| Formula | Space group | Theory | Remark | ΔH_f(298 K) from Pd(s) and O₂(g, 1 bar), harmonic approximation [eV atom⁻¹] |
|---|---|---|---|---|
| tetragonal palladium(II) oxide | P4₂/mmc | RPBE//rev-vdW-DF2 | not checked against measurements; counts from a falsely ferromagnetic state of an element | -0.309 |